Computed values

a-InGaZnO4 obtained at a quenching rate of 270 K ps⁻¹, O atom (neighbours Ga at 1.82 Å (which has 4 O), Zn at 1.92 Å (4 O), In at 2.06 Å (6 O); 2.37 Å from the defect) at interstitial H (charge 0; as H on metal; nearest metals Zn at 1.7 Å, Ga at 2.4 Å, Zn at 2.5 Å, Ga at 2.8 Å and In at 3.0 Å) by HSE06 on r²SCAN geometries (remark: a learned potential made the glass; the structure isn't a minimum in HSE06; this form is never the stable one in HSE06) → ¹⁷O isotropic hyperfine coupling constant -28.7 MHz, principal ¹⁷O HFCC (smallest in magnitude) -2.5 MHz, ¹⁷O hyperfine principal value (intermediate in magnitude) -2.6 MHz, ¹⁷O hyperfine tensor eigenvalue of greatest magnitude -81.2 MHz